Calculated properties

- potassium sulphide (K2S) [P63/mmc, No. 194]: r2SCAN+rVV10 K/G 2.14, longitudinal acoustic velocity 4.19 km s⁻¹, shear sound velocity 2.25 km s⁻¹, average sound velocity 2.51 km s⁻¹, TD 247 K, minimum lattice thermal conductivity 0.53 W m⁻¹ K⁻¹
- CrMgB4 [I-4m2, No. 119]: r2SCAN (remark: metallic, and in good metals electrons carry most of the heat) K/G 1.01, longitudinal acoustic velocity 10.7 km s⁻¹, shear sound velocity 7.00 km s⁻¹, average sound velocity 7.68 km s⁻¹, TD 1131 K, minimum lattice thermal conductivity 3.4 W m⁻¹ K⁻¹
- YCa6Te8 [Fm-3m, No. 225]: r2SCAN+rVV10 (remark: metallic, and in good metals electrons carry most of the heat) K/G 2.11, longitudinal acoustic velocity 3.62 km s⁻¹, shear sound velocity 1.95 km s⁻¹, average sound velocity 2.18 km s⁻¹, TD 201 K, minimum lattice thermal conductivity 0.40 W m⁻¹ K⁻¹
- YLa3Ge2 [Immm, No. 71]: r2SCAN (remark: metallic, and in good metals electrons carry most of the heat) K/G 1.79, longitudinal acoustic velocity 3.95 km s⁻¹, shear sound velocity 2.23 km s⁻¹, average sound velocity 2.48 km s⁻¹, TD 239 K, minimum lattice thermal conductivity 0.49 W m⁻¹ K⁻¹
- Ga3Ag7 [C2/m, No. 12]: r2SCAN (remark: metallic, and in good metals electrons carry most of the heat) K/G 4.53, longitudinal acoustic velocity 3.60 km s⁻¹, shear sound velocity 1.49 km s⁻¹, average sound velocity 1.68 km s⁻¹, TD 195 K, minimum lattice thermal conductivity 0.56 W m⁻¹ K⁻¹
- AlCuNi6 [P4/mmm, No. 123]: r2SCAN (remark: metallic, and in good metals electrons carry most of the heat) K/G 2.27, longitudinal acoustic velocity 6.16 km s⁻¹, shear sound velocity 3.24 km s⁻¹, average sound velocity 3.63 km s⁻¹, TD 488 K, minimum lattice thermal conductivity 1.4 W m⁻¹ K⁻¹
- IrTaTi2 [Ama2, No. 40]: r2SCAN (remark: metallic, and in good metals electrons carry most of the heat) K/G 2.67, longitudinal acoustic velocity 5.03 km s⁻¹, shear sound velocity 2.52 km s⁻¹, average sound velocity 2.82 km s⁻¹, TD 334 K, minimum lattice thermal conductivity 0.88 W m⁻¹ K⁻¹
- Nb4RhPt3 [P4/mmm]: r2SCAN (remark: metallic, and in good metals electrons carry most of the heat) K/G 2.21, longitudinal acoustic velocity 5.35 km s⁻¹, shear sound velocity 2.84 km s⁻¹, average sound velocity 3.18 km s⁻¹, TD 375 K, minimum lattice thermal conductivity 0.97 W m⁻¹ K⁻¹
- Ba3Sc2NbO9 [P-3m1]: r2SCAN (remark: metallic, and in good metals electrons carry most of the heat) K/G 1.75, longitudinal acoustic velocity 6.69 km s⁻¹, shear sound velocity 3.81 km s⁻¹, average sound velocity 4.24 km s⁻¹, TD 521 K, minimum lattice thermal conductivity 1.4 W m⁻¹ K⁻¹
- C16H23NO8 [P1, No. 1]: r2SCAN+rVV10 K/G 2.42, longitudinal acoustic velocity 3.57 km s⁻¹, shear sound velocity 1.85 km s⁻¹, average sound velocity 2.07 km s⁻¹, TD 302 K, minimum lattice thermal conductivity 0.98 W m⁻¹ K⁻¹
- Pd6ZnBi [P4/mmm]: r2SCAN (remark: metallic, and in good metals electrons carry most of the heat) K/G 3.96, longitudinal acoustic velocity 4.17 km s⁻¹, shear sound velocity 1.81 km s⁻¹, average sound velocity 2.05 km s⁻¹, TD 243 K, minimum lattice thermal conductivity 0.69 W m⁻¹ K⁻¹
- Rh2YSi [Cmcm, No. 63]: r2SCAN (remark: metallic, and in good metals electrons carry most of the heat) K/G 2.95, longitudinal acoustic velocity 5.47 km s⁻¹, shear sound velocity 2.64 km s⁻¹, average sound velocity 2.97 km s⁻¹, TD 340 K, minimum lattice thermal conductivity 0.89 W m⁻¹ K⁻¹
- C30H24CoN8O10 [P-1]: r2SCAN+rVV10 K/G 2.16, longitudinal acoustic velocity 5.21 km s⁻¹, shear sound velocity 2.79 km s⁻¹, average sound velocity 3.11 km s⁻¹, TD 441 K, minimum lattice thermal conductivity 1.4 W m⁻¹ K⁻¹
- CaCuO2 [Cmmm]: r2SCAN K/G 2.96, longitudinal acoustic velocity 6.21 km s⁻¹, shear sound velocity 3.00 km s⁻¹, average sound velocity 3.37 km s⁻¹, TD 442 K, minimum lattice thermal conductivity 1.3 W m⁻¹ K⁻¹
- YTiMnGe2 [I-4m2]: r2SCAN (remark: metallic, and in good metals electrons carry most of the heat) K/G 1.65, longitudinal acoustic velocity 5.16 km s⁻¹, shear sound velocity 2.99 km s⁻¹, average sound velocity 3.32 km s⁻¹, TD 373 K, minimum lattice thermal conductivity 0.88 W m⁻¹ K⁻¹
- Zr3Se4 [P63/m]: r2SCAN+rVV10 (remark: metallic, and in good metals electrons carry most of the heat) K/G 1.70, longitudinal acoustic velocity 4.53 km s⁻¹, shear sound velocity 2.60 km s⁻¹, average sound velocity 2.89 km s⁻¹, TD 294 K, minimum lattice thermal conductivity 0.63 W m⁻¹ K⁻¹